First-principles data

1. BaMnSbSe4 (Pnnm, No. 58): DFT-r2SCAN theoretical band gap 1.38 eV
2. CaZr5C3 (P3m1): DFT-r2SCAN theoretical band gap 0.00 eV
3. CsMgFeH7 (C2): DFT-HSE06 theoretical band gap 3.61 eV
4. TmWO3(PO4) (P21, No. 4): r2SCAN+rVV10 (remark: 4f levels left out) theoretical band gap 3.05 eV
5. Rb2ZnSb2Te5 (Pnma, No. 62): HSEsol theoretical band gap 1.16 eV
6. FrRb3O (Pm-3m, No. 221): DFT-HSE06 theoretical band gap 0.00 eV
7. ScInSb2 (P63/mmc): r2SCAN+rVV10 theoretical band gap 0.00 eV
8. Cu2Ge2Te3 (P1): r2SCAN+rVV10 theoretical band gap 0.00 eV